Calculated properties

bare Rh(111) slab, surface Rh atom (bonded to 9 Rh, and to N of the adsorbate; 0.1 Å above the adsorbate-free surface's top heavy atom) beside intact adsorbed MeNH2, coverage = 1.01/nm2 by PBEsol ΔSCF on r2SCAN+rVV10 geometries (remark: its lab check passed, but had no case like this) -> Rh 3d5/2 XPS peak position on a Fermi-referenced binding-energy scale calibrated with one measured line 307.16 eV, rhodium 3d5/2 core-electron binding energy shift (ΔCEBE) from the same level in the substrate -0.06 eV